Within LDA, Na2SiP2 (Ibam, no. 72) is found to have an electron effective mass m* of 0.61 m0.

Sc2Se3 (Pnma, no. 62) was studied in r²SCAN+rVV10, where its electron effective mass m* equals 0.56 m0.